Simulation summary

Crystal  Symmetry  System  Theory  Workfunction [eV]
Y<sub>3</sub>CuO  No. 63  (100) surface plane, 7.1 Å thin film  LDA  3.10